Simulation summary

crystal  system  method  remark  result
O vacancy near the interface of HfO2/SiO2 on the Si(001) substrate  within the amorphous SiO2 layer adjoining the upper (001) silicon surface, at a distance of 0.1 Å from interface 1, 2 Si in the site's first shell  DFT-HSE06  one site in one model; one charge is only metastable; this method missed its lab check  transition level above valence band of Si (-1/-2) 1.50 eV; transition level below conduction band of Si (-1/-2) -0.38 eV; transition level above valence band of amorphous SiO2 (-1/-2) 5.45 eV; transition level below conduction band of amorphous SiO2 (-1/-2) 2.02 eV; transition level above valence band of amorphous HfO2 (-1/-2) 4.70 eV; transition level below conduction band of amorphous HfO2 (-1/-2) 0.85 eV
unsupported (001) nanosheet comprising 6 cationic layers of m-ZrO2 (P21/c)  1 O per face in a 27 Å² surface unit cell, each replaced with 2 F  PBEsol on r²SCAN+rVV10 geometries  not checked against measurements  surface energy (mean of both faces, relative to the crystal and free HF and H2O at 0 K) -0.02 J/m²; energy relative to the bulk monoclinic (P21/c) phase and free HF and H2O at 0 K -5.7 meV per cation; energy change from the bare film (per O replaced by 2 F, taking up HF and giving off H2O, negative if favorable) -2.626 eV; magnitude of the difference between its faces' vacuum levels 0.00 eV